- intermetallic NiRuZnAl (#47): r2SCAN L* 78, CIELAB a* -1, CIELAB yellow-blue coordinate b* 2, chroma C* 2
- manganese tin fluoride MnSnF6 (#225): r²SCAN+U number of 2p electrons per fluorine atom in filled states 5.7, occupied F 2p band centre relative to the VBM -4.25 eV
- intermetallic Nb2Ir2GaBi (#122): r2SCAN shear modulus G 68.6 GPa, Young's modulus 182 GPa, negative ratio of transverse to axial strain 0.33, volumetric mass density 12 g/cm^3, K 177 GPa, universal elastic anisotropy index 0.06
- silver cadmium chromium selenide AgCdCr4Se8 (#216): r2SCAN number of 4p electrons per selenium atom in filled states 4.7, occupied Se 4p band center relative to the Fermi level -2.73 eV
- lithium thallium zirconium chloride LiTlZrCl6 (#163): r²SCAN+rVV10 shifted to the HSE06 gap n(E ⊥ c) at 589 nm 1.92, refractive index along the c axis at 589 nm 1.96
- BaGa2Ge2 (Cmcm): r2SCAN number of 4s electrons per germanium atom in filled states 1.4, occupied Ge 4s band center relative to the Fermi level -8.83 eV, number of 4p electrons per germanium atom in filled states 3.0, occupied Ge 4p band center relative to the Fermi level -3.30 eV
- Na3Pu2SbSe6 (#12): r²SCAN+rVV10 effective electron mass in the a direction 5.4 m_0, electron effective mass along the b axis 9.5 m_0
- intermetallic SrMgAu (#62): r2SCAN total DOS at the Fermi energy calculated with SOC 0.60 per eV per atom
- ScGa7N8 (Cm): r2SCAN elastic modulus c46 2.1 GPa
- barium copper iridium oxide Ba2CuIrO6 (#139): r2SCAN minimum iridium–oxygen bond distance d_min 1.93 Å, minimum copper–oxygen bond distance d_min 1.98 Å, minimum barium–oxygen bond distance d_min 2.78 Å
- copper nickel zirconium oxide Cu3Ni4ZrO12 (#204): r²SCAN+U reflectance at a wavelength of 450 nm 20 %, reflectance at a wavelength of 550 nm 21 %, reflectance at a wavelength of 633 nm 23 %, reflectance at a wavelength of 650 nm 24 %
- CoV3S6 (P6322): r2SCAN average Bader charge of Co 0.89 e, average Bader charge of V 1.45 e, average Bader charge of S -0.87 e
- CaV2O4 (P21/c): r²SCAN+U B/G ratio 1.80, P-wave velocity VP 8.32 km s⁻¹, vt 4.70 km s⁻¹, Debye sound velocity vD 5.23 km s⁻¹, Debye temperature (ΘD) 708 K, minimum lattice thermal conductivity 2.0 W/mK
- Ce2NCl2F (#72): r²SCAN+U shear modulus G 31.1 GPa, Young's modulus 80.9 GPa, negative ratio of transverse to axial strain 0.30, volumetric mass density 5.36 g/cm^3, K 67.0 GPa, universal elastic anisotropy index 0.45
- intermetallic LaCoRhGa2 (#11): r2SCAN elastic modulus c44 42.4 GPa, elastic modulus c55 42.0 GPa, elastic modulus c66 44.1 GPa, elastic modulus c15 -8.7 GPa, elastic modulus c25 8.0 GPa, elastic modulus c35 -8.5 GPa
- Ni4Ir3Zn (C2/m): r2SCAN electric field gradient Vzz at Zn -5.48 ×10²¹ V/m², EFG asymmetry parameter η at the Zn site 0.13, Zn NQCC (absolute value) 16.2 MHz, frequency of the uppermost Zn NQR line 4.83 MHz